1. Zr3CoZn (Pnn2): DFT (r2SCAN) E_form -0.14 eV atom⁻¹
2. KTaO2 (No. 194): r2SCAN+rVV10 E_form -2.37 eV atom⁻¹
3. Sm2MoMn2FeGe4 (No. 115): DFT (r2SCAN) (remark: 4f moments left out) energy of the lowest non-ferromagnetic order relative to the ferromagnetic state -107 meV per magnetic atom
4. W3Pb (No. 223): DFT (r2SCAN) E_form 0.83 eV atom⁻¹